Computed values

Task: estimate the MACE-MPA-0 (machine-learned potential) result for the (110) surface plane of B2 NiAl (#221) (film thickness 6.1 Å).
Answer: γ_surf 1.54 J/m^2

Task: estimate the PET-OMat-S (machine-learned potential) result for the (001) surface plane of GaSb (#205) (film thickness 3.8 Å).
Answer: γ_surf 0.26 J/m^2

Q: What does PET-OMat-S (machine-learned potential) give for the (112̄0) surface plane of Fe₃Ge₂ (#187) (film thickness 7.9 Å)?
A: The γ_surf is 1.46 J/m^2.

Q: What does DFT-LDA give for the (100) surface of C49 TiSi2 (Cmcm) (7.1 Å film)?
A: The γ_surf is 2.38 J/m^2.

Task: estimate the DFT (PBE) result for the (100) surface of TaW (Cmmm) (6.5 Å film).
Answer: γ_surf 3.54 J/m^2

Q: What does DFT (PBE) give for the (010) surface plane of VWSi₄ (#65) (film thickness 3.9 Å) (remark: doubtful: it includes the strain energy of another functional's geometry)?
A: The γ_surf is 2.29 J/m^2.

In the lab, Cd (phase not stated) shows a mean surface energy of 0.67 J/m² (573 K).
Q: What does RPBE give for the (0001) surface plane of hcp Cd (film thickness 10.6 Å)?
A: The γ_surf is 0.15 J/m^2.

Task: estimate the DFT (PBE) result for the (0001) surface of ReRu3 (P63/mmc) (6.5 Å film).
Answer: γ_surf 2.66 J/m^2

Task: estimate the PET-OMAD-S+D3(BJ) (machine-learned potential) result for the (001) surface of NaHS (P21/m) (11.6 Å film).
Answer: γ_surf 0.38 J/m^2

Q: What does MACE-MPA-0 (machine-learned potential) give for the (112̄0) surface plane of FeTaN₂ (#187) (film thickness 5.9 Å)?
A: The γ_surf is 0.78 J/m^2.

Task: estimate the PBE+D3 result for the (010) surface plane of BaSeS (#9) (film thickness 7.4 Å) (remark: doubtful: it includes the strain energy of another functional's geometry).
Answer: γ_surf 0.66 J/m^2

Q: What does r2SCAN+SOC give for the (112̄0) surface plane of InBP₂ (#156) (film thickness 7.3 Å) (remark: doubtful: it includes the strain energy of another functional's geometry)?
A: The γ_surf is 0.14 J/m^2.

Q: What does DFT (r2SCAN) give for the (001) surface plane of zabuyelite (Li₂CO₃) (#15) (film thickness 11.5 Å) (remark: doubtful: it includes the strain energy of another functional's geometry)?
A: The γ_surf is 0.26 J/m^2.

Q: What does MACE-MPA-0 (machine-learned potential) give for the (100) surface of NdRh2Si2 (I4/mmm) (6.1 Å film)?
A: The γ_surf is 1.51 J/m^2.

Task: estimate the r2SCAN+rVV10 result for the (111) surface plane of antifluorite Mg₂Sn (film thickness 11.8 Å) (remark: doubtful: it includes the strain energy of another functional's geometry).
Answer: γ_surf 0.60 J/m^2

Task: estimate the DFT (r2SCAN) result for the (112̄0) surface plane of delta-WN (film thickness 7.2 Å).
Answer: γ_surf 1.95 J/m^2

Q: What does MEAM (force field) give for the (110) surface plane of PtCu (#99) (film thickness 5.8 Å)?
A: The γ_surf is 1.92 J/m^2.

Task: estimate the PET-OMat-S (machine-learned potential) result for the (100) surface plane of WIrO₄ (#65) (film thickness 6.5 Å).
Answer: γ_surf 1.51 J/m^2

Task: estimate the PW91 result for the (010) surface plane of FeB-type HfSi (#62) (film thickness 9.4 Å) (remark: doubtful: it includes the strain energy of another functional's geometry).
Answer: γ_surf 1.81 J/m^2

Q: What does DFT (PBEsol) give for the (11-20) surface of delafossite YCuO2 (R-3m) (7.0 Å film)?
A: The γ_surf is 1.01 J/m^2.

Q: What does SevenNet-0 (machine-learned potential) give for the (001) surface plane of perovskite BaZrS₃ (film thickness 13.9 Å)?
A: The γ_surf is 0.43 J/m^2.

Q: What does PET-OMat-S (machine-learned potential) give for the (101̄0) surface plane of IrCuAl₂ (#186) (film thickness 7.2 Å)?
A: The γ_surf is 1.81 J/m^2.

Task: estimate the rSCAN result for the (112̄0) surface plane of ordered Cd₀.₅Hg₀.₅Te (#156) (film thickness 6.9 Å) (remark: doubtful: it includes the strain energy of another functional's geometry).
Answer: γ_surf 0.18 J/m^2

Q: What does DFT (PBEsol) give for the (112̄0) surface plane of Pb₃Cd₂S₃Te₂ (#160) (film thickness 4.2 Å)?
A: The γ_surf is 0.19 J/m^2.